{"formula": "Sr(OH)Br·4H₂O", "sg": "P1̄", "xc": "r²SCAN+rVV10", "mdh* [m_e]": 9.9, "Nv at room temperature [cm^-3]": 7.9e+20, "VB1–VB2 splitting [eV]": 0.17}
{"formula": "PbO", "sg": "Fmm2", "xc": "r²SCAN+rVV10", "mdh* [m_e]": 1.6, "Nv at room temperature [cm^-3]": 5.3e+19, "VB1–VB2 splitting [eV]": 1.01}
{"formula": "TlHg2PdBr8", "sg": "P-1", "xc": "r²SCAN+rVV10", "mdh* [m_e]": 4.6, "Nv at room temperature [cm^-3]": 2.5e+20, "E(VB) − E(VB−1) in the spin channel of the valence-band maximum [eV]": 0.15}
{"formula": "CoSb₂O₃Cl₂", "sg": "P1̄", "xc": "r²SCAN+U+rVV10", "mdh* [m_e]": 4.1, "Nv at room temperature [cm^-3]": 2.1e+20, "E(VB) − E(VB−1) in the spin channel of the valence-band maximum [eV]": 0.00}
{"formula": "LiBr·2H₂O", "sg": "P2₁/c", "xc": "r²SCAN+rVV10", "mdh* [m_e]": 4.3, "Nv at room temperature [cm^-3]": 2.3e+20, "VB1–VB2 splitting [eV]": 0.00}